a single interstitial Ru atom in a-Y$_{2}$O$_{3}$ (for q = +3, averaged over cells with only the lowest-energy site of each counted) was studied in r²SCAN (remark: this method missed its lab check; a learned potential made the glass), where its first-neighbour distance of the Ru atom equals 1.88 Å.
The band of the bend of CH bonded to two C and Ru (mixed with the C-C stretch of CH3 bonded to C; C-C stretch of CH2 bonded to C and Ru; the higher in wavenumber of 2 such; one mode per cell) at the reacting site after the step O-H* + Ru(EtCp)(dmpd) → O-Ru(dmpd)* + EtCpH (dmpd = 2,4-dimethylpentadienyl) on α-cristobalite SiO$_{2}$(101) surface with 4.9 single silanol groups per nm² (1.6 nm² per periodic cell) was studied in rev-vdW-DF2 (remark: such values missed their lab check in r2SCAN+rVV10; the product may have lower forms), where its ν̃_harm equals 1180 1/cm.
An ordered monolayer of the carboxylic acid C11H5F17O2 (R-COOH → RCOO* + ½ H2, R = 1H,1H,2H,2H-perfluorodecyl) on bare Nb(110) surface (3.26 × 10¹⁴ molecules/cm², 1 per cell) was studied in BEEF-vdW on rev-vdW-DF2 geometries (remark: this kind of calculation missed its lab check; such changes were mostly too negative; a carboxylate has bent over, and binds through its carbon too), where its work function change upon coating equals 0.84 eV.
interstitial oxygen close to the interface of SiO$_{2}$ with the (11$\bar{2}$0) face of 4H-SiC (depth of 0.8 Å in amorphous SiO$_{2}$ from interface 1, 2 Si neighbor(s) in charge state 0, 2 Si neighbor(s) in charge state -2) was studied in HSE (remark: one site in one model; includes a wider rearrangement of the stack; the defect moves or rebonds away from this site; not converged with the cell's size; its depth differs with its charge; this method missed its lab check), where its Fermi level above the 4H-SiC VBM at which charge states 0 and -2 have equal formation energy equals 2.16 eV, its energy of the 4H-SiC CBM above the 0/-2 transition level equals 0.98 eV, its 0/-2 trap level above the valence band edge of amorphous SiO$_{2}$ equals 4.55 eV and its thermodynamic transition level (0/-2), energy below the conduction band minimum of amorphous SiO$_{2}$ equals 2.93 eV.
Cu on Zn's site next to Sn on Zn's site in wurtzite ZnO [P63mc] (in its lowest form at each charge) was studied in HSEsol (remark: its two charges lie on unlike sites or axes; not checked against measurements), where its (2+/+) defect level above the top of the valence band equals 1.67 eV, its pressure coefficient of the (+2/+1) transition level relative to the valence band maximum equals -2 meV/GPa and its pressure coefficient of E$_{C}$ − ε(+2/+1) equals 17 meV/GPa.
the clean W-terminated WC(0001) surface with an adsorbed Fe_2 cluster (most stable horizontal arrangement) was studied in r2SCAN+rVV10, where its shortest Fe-Fe bond length in the cluster equals 2.72 Å, its closest contact with a surface W atom equals 2.46 Å, its sum of the Bader charges of the cluster atoms equals -0.11 e, its sum of the Hirshfeld spin moments of the cluster atoms equals 5.8 Bohr magnetons and its adhesion energy relative to the free cluster frozen in its supported geometry (positive = bound) equals 7.25 eV.
Within LAK on r2SCAN geometries, an O atom (bonded to 1 In, 1 Ga and 2 Zn at 1.88 to 2.23 Å) in amorphous In-Ga-Zn-O (In:Ga:Zn = 2:1:3) (sample 4, generated by quenching, no defect introduced) (remark: such values missed their lab check; a learned potential made the glass) is found to have a ¹⁷O quadrupole coupling C_Q (eQV_zz/h) of 2.46 MHz.
Within r2SCAN+rVV10, a top Ag atom (originally bonded to 4 Cl) carrying 1 C2H5 (the surface has 1 Cl fewer) on (100)-oriented AgCl surface (1.81 nm² slab cell) (remark: a state may be metastable; the whole slab distorted, so it may not be the real surface) is found to have a Bader charge of the Ag atom of 0.38 e, a total Bader charge on the ligands of -0.07 e, an outward relaxation of the Ag atom of -0.01 Å, a shortest surface bond of the Ag atom of 2.51 Å and a no. of Ag-surface bonds left of 1.
Within optB86b-vdW on r2SCAN geometries, vacancy-mediated Ir diffusion in platinum dialuminide [Fm$\bar{3}$m] (occupying the Al lattice site, associated with a missing Al atom) (remark: the same calculation in r2SCAN missed its lab check) is found to have an E$_{a}$ for diffusion at constant c$_{v}$ of 1.07 eV.
A Si atom (bonded to 4 Si at 2.33 to 2.35 Å; 2.6 Å from the defect's centre; 6.4 Å into the Si from the other interface) at interstitial H (charge -1; 8.9 Å into the Si from the interface) in a stack of SiO$_{2}$/Si(001) was studied in r2SCAN ΔSCF on HSE06 geometries (remark: atoms' shifts narrowly missed their lab check; one small model of the interface; the frozen core made Si's shifts 12% too large in test molecules), where its silicon 2p core-electron binding energy relative to its average inside the Si with the defect absent equals -0.56 eV.
the aqueous cleavage of the Si-O bond of SiH(SiH3)2-OH (a cluster model of silicon) by water (helped by H3PO4) (3 additional explicit water molecules, 1 M etchant, associative mechanism) was studied in r2SCAN-D4/SMD//B3LYP-D4 (remark: this method missed its lab check; in ωB97M-V/SMD it lies below a neighboring minimum, so is no barrier from that side), where its ΔG$_{TS2}$ (Si-O breaking + H transfer, T = 25 °C, relative to the free reactants) equals 63.6 kJ/mol.
an individual Na adatom on the Ru(0001) slab with all fcc sites occupied by H atoms was studied in r2SCAN+rVV10, where its nearest-neighbour distance to H at the preferred adsorption site equals 2.28 Å, its vertical adatom height in the most favourable adsorption site, referenced to the clean surface's outermost atom equals 1.65 Å, its Bader charge q in the most favorable site equals 0.88 e and its adatom local spin magnetic moment, magnitude, by Hirshfeld analysis at the energetically most favorable site equals 0.00 Bohr magnetons.
Within harmonic transition-state theory on r2SCAN+rVV10//rev-vdW-DF2, the reaction Al(CH3)3I* + MoO2I* → Al(CH3)2I* + MoO2(CH3)I* on Mo(111) (remark: the same calculation in rev-vdW-DF2 missed its lab check on barriers; the path may rise further; only an estimate, as no saddle converged) is found to have a log10 of the reverse reaction rate per site in s⁻¹ at unit coverages and 300 °C of -10.5.
Within LAK on r2SCAN geometries, an O atom (bonded to 1 In, 1 Ga and 1 Zn at 1.84 to 2.33 Å) in amorphous In-Ga-Zn-O (In:Ga:Zn = 5:1:3) (sample 5, generated by quenching, no defect introduced) (remark: such values missed their lab check; a learned potential made the glass) is found to have a ¹⁷O quadrupole coupling C_Q (eQV_zz/h) of 3.60 MHz.
Within r2SCAN+rVV10, wurtzite ZnO with Li on 25% of the cation sites and Ga on 25% of the cation sites (stress-free, one quasi-random Zn24Li12Ga12O48 cell) is found to have a ⟨u⟩ of 0.3799.
Within r²SCAN, platinum on the silicon site at the undissociated screw dislocation in elemental silicon [Fd$\bar{3}$m] (Burgers vector 1/2⟨110⟩, line along ⟨110⟩, core structure: glide set, reconstructed with a double period, one defect per 15.4 Å of line) (remark: not checked against measurements) is found to have an ε(+1/0) − E$_{VBM}$ in the bulk of 0.25 eV and an ε(0/-1) − E$_{VBM}$ in the bulk of 0.66 eV.